According to WC, Sc2YLaO6 in Pm, #6 has a mean electron mass of 1.07 electron masses. According to DFT (PBEsol), Sc2InGaN4 in P21/m (-2.4% biaxial strain in the (001) plane) has a mean in-plane stress, positive in tension of -11.90 GPa. According to PBE+D3(BJ), WMoSSe3 in P3m1 (-1.5% biaxial strain in the (0001) plane) has a lattice constant a of 3.198 Å, a lattice constant c of 25.35 Å, a density of 8.119 g/cm³, a mean distance to the nearest neighbour of 2.481 Å, a shortest distance from Mo to its first shell of neighbours of 2.401 Å and a longest distance from Mo to its first shell of neighbours of 2.521 Å. According to AM05, Cd4HfSnO8 in P2/m (remark: doubtful: it includes the strain energy of another functional's geometry) has an energy of formation of -1.65 eV per atom. According to DFT (LDA), NaSnHBr2 in P4/mmm (remark: doubtful: it includes the strain energy of another functional's geometry) has an energy of formation of -0.76 eV per atom. At the DFT (PBEsol) level, InCu3Sr2O7 in Pmmm, #47 (at 4 GPa) shows a density of states within about 0.4 eV of the Fermi level of 0.273 states/eV per atom. At the DFT (PBE) level, ordered Ge0.25Si0.75O2 in P3, #143 (-2% biaxial strain in the (11-20) plane) shows a hole mass (harmonic mean over directions) of 1.905 m_e. At the DFT (r2SCAN) level, an atomically thin sheet of tungsten(IV) sulfide (WS2) (-0.5% uniaxial strain along a shortest lattice vector) (remark: without LO-TO splitting) shows a top optical phonon of 437 cm⁻¹. At the DFT (PBE) level, PbAgF6 in P-1, #2 shows a density of 4.984 g/cm³, a mean distance to the nearest neighbour of 2.087 Å, a lattice constant a of 5.598 Å, a lattice constant b of 5.716 Å, a lattice constant c of 5.905 Å and a mean distance from the Pb site to its 6 nearest neighbours of 2.117 Å. At the vdW-DF-C09 level, zinc-blende Si0.5Ge0.5 in F-43m, #216 (at 4 GPa) shows a bulk modulus of 96 GPa. At the DFT (r2SCAN) level, NiCo2Fe in P4/mmm, #123 shows an energy of formation of -0.07 eV per atom. According to DFT (r2SCAN), marcasite-type ruthenium diantimonide has a bulk modulus of 127 GPa.